compound, space group, method, formation energy from the elements [eV per atom]
tetragonal TiIn7Ga8Sb16, "I-42m, no. 121", r²SCAN+rVV10, -0.17
orthorhombic MgZnSe2, "Pmn2_1, no. 31", DFT-r2SCAN, -1.15
orthorhombic AuCd7Sb16, "I222, no. 23", r²SCAN+rVV10, 0.00
monoclinic Mg32TiRh31Si32, "Cm, no. 8", DFT-r2SCAN, -0.72
monoclinic Pb2SiO6, "C2/c, no. 15", DFT-r2SCAN, -1.48
orthorhombic ScIr2Sn2, "Pmmn, no. 59", r²SCAN+rVV10, -0.66
tetragonal Li5Ag4, "I4/mmm, no. 139", DFT-r2SCAN, -0.15
hexagonal CaZrNi2As2, "P6_3/mmc, no. 194", DFT-r2SCAN, -0.96